Computed values

crystal, symmetry, system, functional, remark, result
Hf-Pd-Cu compound Hf6PdCu, "C2/m, no. 12", "Cd_Cu center, sublattice concentration 1/4", r2SCAN+rVV10, -, electronic DOS in a window of about ±0.4 eV centered on the Fermi energy 0.829 states/eV per atom
Sr-Ca-Ag compound Sr2CaAg2, "P4/mbm, no. 127", "La_Sr center, sublattice concentration 1/12", r2SCAN, -, electronic DOS in a window of about ±0.4 eV centered on the Fermi energy 0.692 states/eV per atom
Bi3Sb3Te8, C2/m, -, r2SCAN, -, electronic DOS in a window of about ±0.4 eV centered on the Fermi energy 0.368 states/eV per atom; ΔE_mix vs. Cmmm Bi3Te4 and Cmmm Sb3Te4 -5.445 meV per atom
Zn2GaMg, P-1, -, LDA, -, electronic DOS in a window of about ±0.4 eV centered on the Fermi energy 0.316 states/eV per atom
SrCaRh2Ge2 (strontium calcium rhodium germanide), "P4mm, no. 99", "Pb_Ge center (site 2 of 2), 25% Pb substitution", HSE06, -, electronic DOS in a window of about ±0.4 eV centered on the Fermi energy 0.443 states/eV per atom
beta-Ti3Au, -, "In_Ti center, sublattice concentration 1/24", HSE12s, -, electronic DOS in a window of about ±0.4 eV centered on the Fermi energy 0.711 states/eV per atom
CsCl-type YAl, -, -, r2SCAN, doubtful, electronic DOS in a window of about ±0.4 eV centered on the Fermi energy 0.364 states/eV per atom
Zr4AsN3, Pm-3m, -, r2SCAN, -, electronic DOS in a window of about ±0.4 eV centered on the Fermi energy 0.395 states/eV per atom; highest phonon frequency at q = 0 for the cell used in the calculation 432.0 cm-1
ordered Hf3In0.75Ga0.25, "P4/mmm, no. 123", "Ti_Hf center (site 1 of 5), sublattice concentration 1/24", PBEsol, -, electronic DOS in a window of about ±0.4 eV centered on the Fermi energy 0.816 states/eV per atom
Ca-Rh-In compound CaRh2In, "R-3m, no. 166", -, r2SCAN, -, electronic DOS in a window of about ±0.4 eV centered on the Fermi energy 0.756 states/eV per atom
Hf2TaSe6, -, "neutral Se vacancy (next to 3 Hf) in a sheet, 27-atom cell", r2SCAN+SOC, doubtful, electronic DOS in a window of about ±0.4 eV centered on the Fermi energy 0.367 states/eV per atom
Ba2VS4 (barium vanadium sulfide), "P21/m, no. 11", "neutral Va_S center (site 2 of 3), supercell of 28 atoms", N12, -, electronic DOS in a window of about ±0.4 eV centered on the Fermi energy 0.468 states/eV per atom; near-EF spin polarization 65.75 %; total spin moment per cell 3.998 μB; max. atomic spin moment ms 1.237 μB
Au4Ag3Al, P4/mmm, -, PBEsol, -, electronic DOS in a window of about ±0.4 eV centered on the Fermi energy 0.268 states/eV per atom
Ca2MgZn4Ge3 (calcium magnesium zinc germanide), "P-4m2, no. 115", "Ag_Mg center, sublattice concentration 1/4", LDA, -, electronic DOS in a window of about ±0.4 eV centered on the Fermi energy 0.216 states/eV per atom
Ti3Cu3S8 (titanium copper sulfide), "R-3m, no. 166", "neutral Ti_Cu center (4-fold site), supercell of 28 atoms", r2SCAN, -, electronic DOS in a window of about ±0.4 eV centered on the Fermi energy 0.455 states/eV per atom
FeSi-type PdAl, -, "Zn_Pd center, sublattice concentration 1/16", LDA, -, electronic DOS in a window of about ±0.4 eV centered on the Fermi energy 0.171 states/eV per atom